Computed values

Compound & Case & Functional & Remark & Result \\
\hline
a Ga vacancy with added H near the interface of SiO2 on the polar faces of GaN & 3.3 Å into the GaN from interface 1, the Ga face, (0001), of GaN against SiO2 & r2SCAN & one site in one model; a metastable level in HSE06; the defect moves or rebonds away from this site; an unsure charge correction; the same calculation in HSE06 missed its lab check & ε(+4/+3) − E_VBM, GaN 0.01 eV \\
H_i near the Al2SiO5/GaN(0001) interface & 2.4 Å into the GaN from interface 2, the N face, (000-1), of GaN against Al2SiO5, bonded to 1 Ga + 1 N at charge +1, bonded to 2 Ga at charge -1 & TASK & one site in one model; one charge is only metastable; the same calculation in HSE06 missed its lab check & ε(+1/0) − E_VBM, GaN 4.19 eV \\
near-interface V_Ga, fully strained (pseudomorphic) Al0.25Ga0.75N on GaN(0001) & 6.1 Å into Al0.25Ga0.75N from interface 2, N-face GaN (000-1) / Al0.25Ga0.75N, 4-fold N coordination & TASK & one site in one model; one charge is only metastable; the defect moves or rebonds away from this site; includes a wider rearrangement of the stack; not converged with the cell's size; the same calculation in HSE06 missed its lab check & ε(+4/+3) − E_VBM, GaN -0.58 eV; ε(+3/0) − E_VBM, GaN -0.02 eV \\
O_N defect near the Al2O3-on-GaN(0001) interface & at a depth of 0.9 Å in GaN, measured from interface 1 between its Ga face (0001) and Al2O3 & HSE06 & one site in one model; a metastable level; this method missed its lab check & ε(0/-1) − E_VBM, GaN 2.80 eV \\
S-substituted N dangling bond with two Si back-bonds near the Si3N4/polar GaN interfaces & amorphous Si3N4 on GaN(0001) (Ga face), interface no. 1, 2.7 Å from the interface into the Si3N4 & r2SCAN & one site in one model; a metastable level in HSE06; the glass itself may hold the carrier; the same calculation in HSE06 missed its lab check & ε(+2/+1) − E_VBM, GaN 0.76 eV \\
V_N + O near the HfO2/GaN(0001) interface & at a depth of 1.5 Å in GaN, measured from interface 1 between its Ga face (0001) and HfO2 & r2SCAN & one site in one model; a metastable level in HSE06; its depth differs with its charge; the same calculation in HSE06 missed its lab check & ε(0/-1) − E_VBM, GaN 2.30 eV \\